Task: estimate the MACE-MPA-0 (machine-learned potential) result for RhCo3 (space group Pmm2).
Answer: E_f 0.03 eV atom⁻¹